{"formula": "IrB3", "sg": "P63/mmc, #194", "xc": "r2SCAN meta-GGA", "mean Bader atomic volume of iridium [Å3]": 14.4, "mean Bader atomic volume of boron [Å3]": 6.6}
{"formula": "Zn3Rh2Ti3", "sg": "P-62m, #189", "xc": "r2SCAN meta-GGA", "mean Bader atomic volume of titanium [Å3]": 10.4, "mean Bader atomic volume of rhodium [Å3]": 20.4, "mean Bader atomic volume of zinc [Å3]": 17.1}
{"formula": "Mn2Co3Zn3", "sg": "Pmmm", "xc": "r2SCAN meta-GGA", "mean Bader atomic volume of manganese [Å3]": 11.4, "mean Bader atomic volume of cobalt [Å3]": 12.8, "mean Bader atomic volume of zinc [Å3]": 12.7}
{"formula": "C12H11ClN2O", "sg": "P21, #4", "xc": "r²SCAN+rVV10", "mean Bader atomic volume of carbon [Å3]": 10.0, "mean Bader atomic volume of hydrogen [Å3]": 5.9, "mean Bader atomic volume of oxygen [Å3]": 16.6, "mean Bader atomic volume of nitrogen [Å3]": 14.0, "mean Bader atomic volume of chlorine [Å3]": 29.7}